tin(II) oxide (SnO) [Pnma], freestanding sheet, layer count 3; DFT (LDA); CBM depth below vacuum 3.5 eV; vs experimental value: SnO (P4/nmm): electron affinity 3.8 eV (printed film about 4 nm thick, UPS)
indium(II) sulfide (InS) [P63/mmc], freestanding sheet, layer count 2; PBEsol+D3; CBM depth below vacuum 4.8 eV
BiSb3(11-20) surface [R3m], film 8.8 angstroms in thickness; DFT-PBEsol; CBM depth below vacuum 4.2 eV
chalcopyrite magnesium silicon nitride(110) surface [I-42d], film 6.5 angstroms in thickness; HSE06@PBE; CBM depth below vacuum 2.6 eV
zinc-blende cadmium(II) telluride(110) surface, film 4.6 angstroms in thickness; HSE06@PBE; CBM depth below vacuum 3.1 eV; vs experimental value: CdTe (zinc blende, F-43m): electron affinity 4.3 eV
ZrSSe [P3m1], freestanding sheet, 1-layer-thick film; SCAN (remark: doubtful); CBM depth below vacuum 5.2 eV
hafnium germanate (HfGeO4) [Cmmm], (100)-oriented surface, film 13.2 angstroms in thickness; DFT-PBE; CBM depth below vacuum 6.7 eV
γ-gallium monoselenide, freestanding sheet, 1-layer-thick film; HSE06@PBE; CBM depth below vacuum 3.4 eV; vs experimental value: GaSe (phase not stated): electron affinity 3.35 eV
Sr3P4(010) surface [Fdd2], film 4.3 angstroms in thickness; PBE0@PBE; CBM depth below vacuum 1.2 eV
half-Heusler LiCdAs [F-43m], (110) surface, 8.9 Å film; PBEsol+D3(BJ); CBM depth below vacuum 3.8 eV
ordered Sn0.5Ge0.5Bi2Te4 [C2/m], freestanding sheet, layer count 2; PBE0@PBE; CBM depth below vacuum 3.9 eV
indium(II) selenide (InSe), freestanding sheet; DFT-PBEsol; CBM depth below vacuum 4.3 eV
yttrium orthoniobate (YNbO4) [P21], (100)-oriented surface, film 15.3 angstroms in thickness; DFT-PBEsol; CBM depth below vacuum 4.3 eV
calcium monotelluride (CaTe), thin film exposing the (110) face, roughly 9 Å in thickness, outermost Ca sites occupied by Zn; DFT-PBE; CBM depth below vacuum 5.5 eV
Ti2N2O(010) surface [Cc], film 10.3 angstroms in thickness; DFT-PBE; CBM depth below vacuum 4.6 eV
tetradymite-type Sb2SeTe2 [R-3m], freestanding sheet, layer count 2; r²SCAN+D3(BJ); CBM depth below vacuum 4.3 eV